- La2HfRh4Ge3 [P-4m2], neutral Hf-on-Rh antisite (site 2 of 3), 30-atom cell: HSE06 hybrid DFT D(E) averaged from about 0.4 eV below to about 0.4 eV above EF 0.478 states/eV per atom
- MgScRhPt [F-43m], neutral Sc-on-Rh antisite, 32-atom cell: rev-vdW-DF2 D(E) averaged from about 0.4 eV below to about 0.4 eV above EF 0.431 states/eV per atom
- monoclinic TaNbMoWSe8 [Pm]: vdW-DF2 (remark: doubtful: the cells may differ in a second way, such as a distortion that only some of them made, so their differences needn't come from the stated change) D(E) averaged from about 0.4 eV below to about 0.4 eV above EF 0.386 states/eV per atom
- trigonal VMo2TaS8 [P3m1], point defect Ta(Mo)^× (site 2 of 2), 36-atom cell: r²SCAN+D3(BJ) (remark: doubtful) D(E) averaged from about 0.4 eV below to about 0.4 eV above EF 0.323 states/eV per atom, spin polarisation in the vicinity of the Fermi level -10.32 %, net magnetic moment of the simulation cell (spin only) 2.999 Bohr magnetons
- tetragonal VCuAl [P4/nmm], point defect W(V), 1 in 8: WC D(E) averaged from about 0.4 eV below to about 0.4 eV above EF 0.534 states/eV per atom
- tetragonal Nb3Si2 [P4/mbm], point defect Pb(Nb) (6-fold site), 1 in 18: r2SCAN meta-GGA D(E) averaged from about 0.4 eV below to about 0.4 eV above EF 0.517 states/eV per atom
- hexagonal Ta3W2N5 [P-6m2], point defect V(N)^× (site 3 of 3), 40-atom cell: r2SCAN meta-GGA D(E) averaged from about 0.4 eV below to about 0.4 eV above EF 0.376 states/eV per atom
- Zr8Bi [I4/mmm]: HSE06 hybrid DFT D(E) averaged from about 0.4 eV below to about 0.4 eV above EF 0.887 states/eV per atom
- V3Co [Pm-3n], W substituting for Co, 1 in 8: DFT (PBEsol) D(E) averaged from about 0.4 eV below to about 0.4 eV above EF 0.990 states/eV per atom
- orthorhombic MnFe2Ge3 [Cmmm], point defect In(Ge) (site 2 of 2), 1 in 18: r²SCAN+rVV10 D(E) averaged from about 0.4 eV below to about 0.4 eV above EF 0.519 states/eV per atom, spin polarisation in the vicinity of the Fermi level 11.61 %, net magnetic moment of the simulation cell (spin only) 38.59 Bohr magnetons, max. atomic spin moment ms 2.768 Bohr magnetons
- FeAl [Pm-3m], Nb substituting for Al, 1 in 16: mBEEF (remark: doubtful: the cells may be in different spin or electronic states, so their differences needn't come from the stated change) D(E) averaged from about 0.4 eV below to about 0.4 eV above EF 0.510 states/eV per atom, spin polarisation in the vicinity of the Fermi level -58.44 %, net magnetic moment of the simulation cell (spin only) 10.79 Bohr magnetons, max. atomic spin moment ms 1.518 Bohr magnetons
- tetragonal Cu3Al [I4/mmm]: r2SCAN meta-GGA D(E) averaged from about 0.4 eV below to about 0.4 eV above EF 0.283 states/eV per atom